Calculated properties

Calculations on tetragonal AgCuHgGeTe₄ (I4̄) (temperature: 150) with r2SCAN+rVV10 (remark: without scattering by electrons) yield a r2SCAN Boltzmann-transport lattice thermal conductivity κ_l along the best-conducting direction at 150 K of 3.00 W/m·K, an isotopically pure average lattice thermal conductivity at 150 K (r2SCAN, BTE) of 3.02 W/m·K, a phononic thermal conductivity κ_ph parallel to the crystallographic a axis at 150 K from the BTE at the r2SCAN level of 3.00 W/m·K, a r2SCAN lattice thermal conductivity κ_L in the b direction at 150 K from the phonon Boltzmann equation of 3.00 W/m·K and a r2SCAN BTE lattice thermal conductivity along c at 150 K of 2.97 W/m·K.
With r²SCAN, we obtain for cubic Be₄TeO₇ (F4̄3m) (temperature: 150) a r2SCAN Boltzmann-transport lattice thermal conductivity κ_l along the best-conducting direction at 150 K of 229.32 W/m·K, an isotopically pure average lattice thermal conductivity at 150 K (r2SCAN, BTE) of 280.23 W/m·K, a four-phonon scattering fraction for heat-carrying modes at 150 K from the Boltzmann transport equation with r2SCAN of 1.0 %, a cutoff MFP giving half of the total lattice thermal conductivity at 150 K by the BTE with the r2SCAN meta-GGA of 1129.0 nm, a phononic thermal conductivity κ_ph parallel to the crystallographic a axis at 150 K from the BTE at the r2SCAN level of 229.32 W/m·K and a r2SCAN lattice thermal conductivity κ_L in the b direction at 150 K from the phonon Boltzmann equation of 229.32 W/m·K.